First-principles data

formula & symmetry & system & method & remark & work function [eV] \\
\hline
Ge2BiSb3Te8 & Pm & atomically thin sheet, 2 layers thick & DFT (LDA) & doubtful & 4.54 \\